Calculated properties

MACE-MPA-0 (machine-learned potential) run on MgCu2-type LaAl₂ finished: formation energy = -0.50 eV/atom; vs expt.: formation enthalpy -36 kcal/mol (298 K)
MACE-MPA-0 (machine-learned potential) run on CsKMnF₆ (F4̄3m) finished: bulk modulus = 30 GPa
DFT-LDA run on HfC (P6₃/mmc), wurtzite-type initial configuration (remark: doubtful: it includes the strain energy of another functional's geometry) finished: energy relative to the rocksalt structure = 338.1 meV/atom
r2SCAN meta-GGA run on Ta₃NbN₄O₄ (Cm), +3% (001) biaxial strain, out-of-plane dimension fixed finished: mean electron effective mass = 1.23 m_e
BLYP run on MnFePd₃Ni₃ (Pmmm), at 4.5 GPa finished: net magnetic moment = 1.18 μB/atom
GGA-PBEsol run on Co3In2Bi2 (C2/m) finished: net magnetic moment = 0.16 μB/atom
GGA-PBE run on CuGaSSe (Pmm2) finished: volume = 21.1 Å³/atom
GGA-PBEsol run on Pb3SeTe2 (P-6m2) finished: calculated smallest direct gap = 0.553 eV
r2SCAN meta-GGA run on In2GaAsSb2 (Imm2), +2.4% biaxial strain in the (010) plane finished: energy relative to the unstrained cell = 10.61 meV/atom, mean in-plane stress, positive in tension = 2.267 GPa
GW (G0W0 from LDA) run on rhombohedral BaTiO3 (R3m), at 15 GPa finished: calculated smallest direct gap = 3.446 eV; vs expt.: BaTiO3 (tetragonal, P4mm) at ambient pressure: smallest direct gap 3.13 eV (single crystal, 298 K, from k^2 extrapolation, optical absorption edge)
GGA-PBE run on Ta₂ZnSi (Pmmm) finished: volume = 15.9 Å³/atom
rVV10 run on B2NP (P-6m2) finished: shear modulus (Hill average) = 39.30 GPa, Young's modulus (Hill average) = 102.7 GPa, elastic constant C11 = 408.7 GPa, elastic constant C12 = 226.4 GPa, elastic constant C13 = 2.22 GPa